{"formula": "TaTi₄C₅", "sg": "R3̄m", "case": "under uniaxial strain of +3% in the [0001] direction, other dimensions fixed", "xc": "r2SCAN meta-GGA", "density of states within about 0.2 eV of the Fermi energy [states/eV per atom]": 0.213, "strain energy E_s [meV atom⁻¹]": 14.99, "stress along the uniaxial loading direction (positive for tension) [GPa]": 15.42}
{"formula": "AuTe₂Cl", "sg": "Cmcm", "xc": "DFT (PBE)", "remark": "doubtful", "density of states within about 0.2 eV of the Fermi energy [states/eV per atom]": 0.104}
{"formula": "La₂PtO₄", "sg": "I4/mmm", "xc": "DFT (PBE)", "remark": "doubtful", "density of states within about 0.2 eV of the Fermi energy [states/eV per atom]": 0.273}
{"formula": "CuSnAl2S5", "sg": "P3m1", "xc": "DFT-LDA", "density of states within about 0.2 eV of the Fermi energy [states/eV per atom]": 0.316}
{"formula": "ordered Sn₀.₈₇₅Si₀.₁₂₅", "sg": "Cm", "xc": "DFT (PBEsol)", "density of states within about 0.2 eV of the Fermi energy [states/eV per atom]": 0.077}
{"formula": "NaAu2Cu2P4", "sg": "P-3m1", "xc": "DFT-LDA", "remark": "doubtful", "density of states within about 0.2 eV of the Fermi energy [states/eV per atom]": 0.426}
{"formula": "B2 ScAl", "sg": "Pm-3m", "case": "+1.2% biaxial strain in the (001) plane", "xc": "r2SCAN meta-GGA", "density of states within about 0.2 eV of the Fermi energy [states/eV per atom]": 0.385, "Fermi-surface average of v_F [10⁵ m/s]": 4.984, "strain energy E_s [meV atom⁻¹]": 1.127, "average in-plane stress (σ_xx + σ_yy)/2 (tensile > 0) [GPa]": 0.810}
{"formula": "WC-type MoP", "xc": "PW91+SOC", "density of states within about 0.2 eV of the Fermi energy [states/eV per atom]": 0.392, "Fermi-surface average of v_F [10⁵ m/s]": 6.158}